{"compound": "gas-phase ligand exchange between ReCl5 and SiH2I2 to form ReCl4I and SiH2ClI", "method": "ωB97X-D3(BJ)", "d(Re-Cl) for the reacting bond of reactant 1 [Å]": 2.29, "MBO(Re–Cl) for the reacting bond in the first reactant": 1.04, "q_Hirshfeld(Re) in the first reactant [e]": 0.46, "length of the silicon–iodine bond that reacts in the second reactant [Å]": 2.41, "second-reactant Mayer bond order for the Si–I bond that undergoes reaction": 1.18, "q(Si) (Hirshfeld, second reactant) [e]": 0.24}